Computed values

Task: estimate the PBEsol result for spinel dimagnesium silicate (+2% uniaxial strain along [001]).
Answer: density 3.511 g/cm³, mean distance to the nearest neighbour 1.785 Å, shortest distance from O to its first shell of neighbours 1.676 Å, longest distance from O to its first shell of neighbours 1.676 Å and mean transverse strain -0.485 %
As measured, unstrained Mg2SiO4 (ringwoodite (γ, spinel), Fd-3m) has a density of 3.55 g/cm³.

Q: What does PBEsol give for BiGaO3 (space group Pm-3m)?
A: The density is 9.488 g/cm³, the mean distance to the nearest neighbour is 2.086 Å, the lattice constant a is 3.853 Å and the mean distance from the Bi site to its 12 nearest neighbours is 2.724 Å.

Task: estimate the PBEsol result for Hf3CN2 (space group P-3m1).
Answer: density 13.69 g/cm³, mean distance to the nearest neighbour 2.258 Å, lattice constant a 3.208 Å, lattice constant c 15.66 Å and mean distance from the Hf site to its 6 nearest neighbours 2.266 Å

Task: estimate the PBEsol result for ZrSi3Ge4 (space group P3m1).
Answer: density 4.238 g/cm³, mean distance to the nearest neighbour 2.427 Å, lattice constant a 3.935 Å, lattice constant c 27.23 Å and mean distance from the Zr site to its 4 nearest neighbours 2.632 Å

Q: What does rev-vdW-DF2 give for AlBSb2 (space group Pmma)?
A: The density is 4.454 g/cm³, the mean distance to the nearest neighbour is 2.273 Å, the lattice constant a is 7.171 Å, the lattice constant b is 4.022 Å, the lattice constant c is 7.272 Å and the mean distance from the Sb site to its first shell of neighbours is 2.215 Å.

Task: estimate the PBEsol result for Li2CuIn (space group Fm-3m).
Answer: density 5.375 g/cm³, mean distance to the nearest neighbour 2.682 Å, lattice constant a 6.194 Å and mean distance from the Cu site to its 8 nearest neighbours 2.682 Å

Task: estimate the PBEsol result for LaBiSc2O6 (space group R32).
Answer: density 6.828 g/cm³, mean distance to the nearest neighbour 2.127 Å, lattice constant a 5.726 Å, lattice constant c 13.71 Å and mean distance from the Sc site to its 6 nearest neighbours 2.081 Å

Q: What does rev-vdW-DF2 give for ScAlBN3 (space group Cmcm)?
A: The density is 3.490 g/cm³, the mean distance to the nearest neighbour is 1.716 Å, the lattice constant a is 2.993 Å, the lattice constant b is 16.97 Å, the lattice constant c is 4.676 Å and the mean distance from the Sc site to its 3 nearest neighbours is 2.024 Å.

Q: What does LDA give for La2NiTiO6 (space group Fm-3m)?
A: The density is 7.058 g/cm³, the mean distance to the nearest neighbour is 2.068 Å, the lattice constant a is 7.675 Å and the mean distance from the Ni site to its 6 nearest neighbours is 1.935 Å.

Task: estimate the PBEsol result for AgLaO2 (space group P63/mmc).
Answer: density 6.122 g/cm³, mean distance to the nearest neighbour 2.115 Å, lattice constant a 3.795 Å, lattice constant c 12.12 Å and mean distance from the La site to its 6 nearest neighbours 2.416 Å

Task: estimate the PBE+D3(BJ) result for SnTiS4 (space group P-3m1).
Answer: density 3.995 g/cm³, mean distance to the nearest neighbour 2.497 Å, lattice constant a 3.531 Å, lattice constant c 11.35 Å and mean distance from the Ti site to its 6 nearest neighbours 2.449 Å

Task: estimate the PBEsol result for TaWC2 (space group P-6m2).
Answer: density 13.06 g/cm³, mean distance to the nearest neighbour 2.101 Å, lattice constant a 3.639 Å, lattice constant c 4.313 Å and mean distance from the W site to its 5 nearest neighbours 2.123 Å

Task: estimate the PBEsol result for silicon(IV) oxide (SiO2) (space group Pnma).
Answer: density 2.679 g/cm³, mean distance to the nearest neighbour 1.654 Å, lattice constant a 5.432 Å, lattice constant b 3.532 Å, lattice constant c 7.762 Å and shortest distance from Si to another atom 1.616 Å
Measurements on SiO2 (hexagonal) find a density of 2650 kg/m³, or 2.65 g/cm³ (298 K).

Q: What does PBEsol give for BeZn3S4 (space group P3m1)?
A: The density is 3.846 g/cm³, the mean distance to the nearest neighbour is 2.236 Å, the lattice constant a is 3.693 Å, the lattice constant c is 12.19 Å and the mean distance from the Be site to its 4 nearest neighbours is 2.189 Å.

Task: estimate the r²SCAN result for W2MoV3Si3 (space group I4mm).
Answer: density 9.318 g/cm³, mean distance to the nearest neighbour 2.609 Å, lattice constant a 3.170 Å, lattice constant c 24.86 Å and mean distance from the V site to its 10 nearest neighbours 2.694 Å

Task: estimate the r²SCAN result for YSc2As3 (space group P4/mmm).
Answer: density 5.061 g/cm³, mean distance to the nearest neighbour 2.763 Å, lattice constant a 3.971 Å, lattice constant c 16.79 Å and mean distance from the As site to its 6 nearest neighbours 2.805 Å

Q: What does PBE give for ZrWN2O2 (space group Cm)?
A: The density is 7.243 g/cm³, the mean distance to the nearest neighbour is 1.960 Å, the lattice constant a is 12.74 Å, the lattice constant b is 3.777 Å, the lattice constant c is 6.402 Å and the β of the conventional cell is 93.73 °.

Task: estimate the r2SCAN+rVV10 result for PbBeS2 (space group P3m1).
Answer: density 5.205 g/cm³, mean distance to the nearest neighbour 2.307 Å, lattice constant a 3.625 Å, lattice constant c 7.857 Å and mean distance from the Be site to its 4 nearest neighbours 2.180 Å

Q: What does PBE give for CaSi2 (space group P4332)?
A: The density is 2.464 g/cm³, the mean distance to the nearest neighbour is 2.614 Å, the lattice constant a is 6.378 Å and the mean distance from the Ca site to its 8 nearest neighbours is 3.185 Å.
Measurements on CaSi2 (R-3m) find a density of 2.5 g/cm³ (298 K).

Q: What does PBEsol give for SbGa2AlN4 (space group P-42m)?
A: The density is 5.595 g/cm³, the mean distance to the nearest neighbour is 1.978 Å, the lattice constant a is 4.687 Å, the lattice constant c is 4.650 Å and the mean distance from the Sb site to its 4 nearest neighbours is 2.210 Å.

Q: What does rVV10 give for Ga2CCl2 (space group P-3m1)?
A: The density is 4.434 g/cm³, the mean distance to the nearest neighbour is 2.356 Å, the lattice constant a is 3.330 Å, the lattice constant c is 8.671 Å and the mean distance from the Ga site to its 3 nearest neighbours is 2.217 Å.

Task: estimate the PBE+D3(BJ) result for YNbSe4 (space group P-6m2).
Answer: density 5.770 g/cm³, mean distance to the nearest neighbour 2.723 Å, lattice constant a 3.565 Å, lattice constant c 13.01 Å and mean distance from the Y site to its 6 nearest neighbours 2.816 Å

Task: estimate the r²SCAN result for alpha-caesium tin iodide (space group Pm-3m) (-0.8% uniaxial strain along [001]).
Answer: density 4.343 g/cm³, mean distance to the nearest neighbour 3.368 Å, shortest distance from I to its first shell of neighbours 3.096 Å, longest distance from I to its first shell of neighbours 3.124 Å and mean transverse strain 0.091 %

Task: estimate the rev-vdW-DF2 result for MgGeO2 (space group P4mm).
Answer: density 3.491 g/cm³, mean distance to the nearest neighbour 2.037 Å, lattice constant a 3.871 Å, lattice constant c 12.28 Å and mean distance from the Ge site to its 4 nearest neighbours 2.148 Å

Q: What does PBEsol give for Mg2CoZnO4 (space group P4mm) (remark: not the ground state)?
A: The density is 5.239 g/cm³, the mean distance to the nearest neighbour is 2.093 Å, the lattice constant a is 2.960 Å, the lattice constant c is 8.570 Å and the mean distance from the Co site to its 6 nearest neighbours is 2.115 Å.

Q: What does r²SCAN give for Sn2Si3O10 (space group C2)?
A: The density is 2.048 g/cm³, the mean distance to the nearest neighbour is 1.679 Å, the lattice constant a is 11.14 Å, the lattice constant b is 12.60 Å, the lattice constant c is 7.667 Å and the β of the conventional cell is 133.5 °.

Task: estimate the PBE result for L12-ordered Fe3Pt.
Answer: density 11.55 g/cm³, mean distance to the nearest neighbour 2.641 Å, lattice constant a 3.735 Å and mean distance from the Pt site to its 12 nearest neighbours 2.641 Å
In experiments on it, a = 3.73 Å (L1_2 cubic).

Task: estimate the PBEsol result for TlGaAs2 (space group P4/mmm).
Answer: density 8.197 g/cm³, mean distance to the nearest neighbour 2.875 Å, lattice constant a 4.066 Å, lattice constant c 5.194 Å and mean distance from the As site to its 12 nearest neighbours 3.157 Å

Q: What does PBEsol give for Pb2SnTiO6 (space group P4/mmm)?
A: The density is 8.773 g/cm³, the mean distance to the nearest neighbour is 2.131 Å, the lattice constant a is 4.010 Å, the lattice constant c is 7.967 Å and the mean distance from the Sn site to its 6 nearest neighbours is 2.026 Å.

Task: estimate the PBE result for Cu2CdZnO4 (space group Cm).
Answer: density 5.890 g/cm³, mean distance to the nearest neighbour 1.998 Å, lattice constant a 12.18 Å, lattice constant b 3.341 Å, lattice constant c 5.706 Å and β of the conventional cell 116.4 °

Q: What does PBEsol give for CrMoO6 (space group P4mm)?
A: The density is 3.769 g/cm³, the mean distance to the nearest neighbour is 1.710 Å, the lattice constant a is 5.062 Å, the lattice constant c is 4.194 Å and the mean distance from the Cr site to its 5 nearest neighbours is 1.739 Å.

Q: What does PBEsol give for Lu2RhCoC2 (space group Pmmm)?
A: The density is 10.31 g/cm³, the mean distance to the nearest neighbour is 2.028 Å, the lattice constant a is 3.554 Å, the lattice constant b is 3.772 Å, the lattice constant c is 6.436 Å and the mean distance from the Rh site to its 2 nearest neighbours is 1.886 Å.